Computed values

Within r2SCAN+U, Ni2Mn3O8 (Pmn21) is found to have an other spins edge below the valence band top of 0.00 eV and an other spins edge above the conduction band bottom of 0.55 eV.
Within r2SCAN+rVV10, TlNpGeSe3 (P21/m) is found to have an other spins edge below the valence band top of 0.93 eV and an other spins edge above the conduction band bottom of 0.05 eV.
Within r2SCAN+U, KBa4Np3O12 (R-3) is found to have an other spins edge below the valence band top of 1.45 eV and an other spins edge above the conduction band bottom of 0.47 eV.
Within r2SCAN+U+rVV10, YCrF6 (C2/m) is found to have an other spins edge below the valence band top of 2.01 eV and an other spins edge above the conduction band bottom of 0.78 eV.
Within r²SCAN, CaIrF6 (Fm-3m) is found to have an other spins edge below the valence band top of 0.26 eV and an other spins edge above the conduction band bottom of 2.66 eV.
Sr2FeAs2O6 (C2/m) was studied in r2SCAN+U, where its other spins edge below the valence band top equals 0.38 eV and its other spins edge above the conduction band bottom equals 0.39 eV.
GaPu3S6 (Cmc21) was studied in r²SCAN, where its other spins edge below the valence band top equals 1.31 eV and its other spins edge above the conduction band bottom equals 1.11 eV.
LaU2O7 (P21/m) was studied in r2SCAN+U, where its other spins edge below the valence band top equals 1.30 eV and its other spins edge above the conduction band bottom equals 0.07 eV.
Within r2SCAN+U, AlVF6 (R-3) is found to have an other spins edge below the valence band top of 3.19 eV and an other spins edge above the conduction band bottom of 1.30 eV.
K2IrH2F8 (P21/c) was studied in r²SCAN, where its other spins edge below the valence band top equals 0.26 eV and its other spins edge above the conduction band bottom equals 2.26 eV.
Within r2SCAN+rVV10, C26H36NiO4P2 (P-1) is found to have an other spins edge below the valence band top of 0.89 eV and an other spins edge above the conduction band bottom of 0.01 eV.
Mg30CoAlO32 (P4/mmm) was studied in r2SCAN+U, where its other spins edge below the valence band top equals 0.70 eV and its other spins edge above the conduction band bottom equals 0.01 eV.